Computed values

Sr/Zr co-doped rocksalt AlN with 4.17% Sr and 4.17% Zr on the cation sites, unstressed, disorder represented by a single Al44Sr2Zr2N48 quasirandom cell / r²SCAN+rVV10 / effective coordination number of N: 5.7 / mean bond length around N: 2.045 angstrom
Li-Si codoped zincblende AlN with 12.5% and 25% of the cations replaced, respectively, unstressed, disorder represented by a single Al30Si12Li6N48 quasirandom cell / r²SCAN+rVV10 / effective coordination number of N: 3.6 / mean bond length around N: 1.844 angstrom
layered hexagonal (held flat) Al0.75Sc0.25N with Be on 8.33% of the cation sites and O on 8.33% of the anion sites, stress-free, one quasi-random Al32Sc12Be4N44O4 cell / r²SCAN+rVV10 / effective coordination number of N: 4.3 / mean bond length around N: 1.965 angstrom / effective coordination number of O: 2.6 / mean bond length around O: 1.833 angstrom
rock salt Al0.75Sc0.25N with Si on 4.17% of the cation sites and C on 4.17% of the anion sites, stress-free, one quasi-random Al34Sc12Si2C2N46 cell / r²SCAN+rVV10 / effective coordination number of N: 5.7 / mean bond length around N: 2.068 angstrom / effective coordination number of C: 5.3 / mean bond length around C: 2.073 angstrom
layered hexagonal GaN co-doped with 16.7 cat% Ca and 16.7 cat% Zr, held flat, epitaxially strained to the (0001) plane of the wurtzite phase at 0% biaxial strain, single Ga32Ca8Zr8N48 SQS / r²SCAN+rVV10 / effective coordination number of N: 3.1 / mean bond length around N: 1.940 angstrom
layered hexagonal (held flat) AlN with Ca on 16.7% of the cation sites and Si on 16.7% of the cation sites, clamped to the wurtzite phase's (0001) plane at -1% biaxial strain, one quasi-random Al32Ca8Si8N48 cell / r²SCAN+rVV10 / effective coordination number of N: 3.1 / mean bond length around N: 1.815 angstrom
rock salt GaN with Be on 8.33% of the cation sites and Si on 8.33% of the cation sites, stress-free, one quasi-random Ga40Be4Si4N48 cell / r²SCAN+rVV10 / effective coordination number of N: 5.2 / mean bond length around N: 2.034 angstrom
rock salt AlN with In on 8.33% of the cation sites and La on 8.33% of the cation sites, stress-free, one quasi-random Al40In4La4N48 cell / r²SCAN+rVV10 / effective coordination number of N: 4.8 / mean bond length around N: 2.038 angstrom